DFT results

Within r²SCAN+rVV10, La2PS (R-3m) is found to have an optical absorption per unit volume of a small spherical particle in water between 400 and 700 nm of 8.7 μm²/μm³ and an optical absorption per unit volume of a small spherical particle in water between 700 and 1350 nm of 26 μm²/μm³. Sn2P5O15 (Pc) was studied in DFT (r2SCAN), where its electron DOS effective mass equals 9.7 mₑ, its NC (300 K) equals 7.5e+20 cm⁻³, its energy of the next same-spin conduction band above the lowest conduction band equals 3.30 eV, its valence-band density-of-states effective mass equals 17 mₑ, its effective DOS Nv (T = 300 K) equals 1.8e+21 cm⁻³ and its energy offset ΔE to the next same-spin valence band equals 0.39 eV.